Simulation summary

According to MACE-MPA-0 (machine-learned potential), PdCuIn$_2$Bi (P3m1) has a V/N of 22.0 Å³ per atom.
At the DFT (r2SCAN) level, PbS2 (Pnnm) shows a V/N of 28.1 Å³ per atom.
At the DFT (PBEsol) level, Ti$_2$Fe$_2$Ir$_2$AlGa (P-4m2) (SL with (m, n) = (2, 2)) shows a V/N of 13.0 Å³ per atom.
At the PET-OMat-S (machine-learned potential) level, FePd$_5$ (Cmmm) shows a V/N of 14.9 Å³ per atom.
At the PET-OMat-S (machine-learned potential) level, SrLiIn2Sn (I4mm) shows a V/N of 27.2 Å³ per atom.
At the DFT (LDA) level, Nb$_2$Fe (I4/mmm) shows a V/N of 14.7 Å³ per atom.
According to DFT (PBEsol), V$_4$AlInC$_2$ (P-6m2) (SL with (m, n) = (1, 1)) has a V/N of 12.4 Å³ per atom.
At the DFT (PBEsol) level, Ru6Al5Ge (Cmmm) shows a V/N of 13.2 Å³ per atom.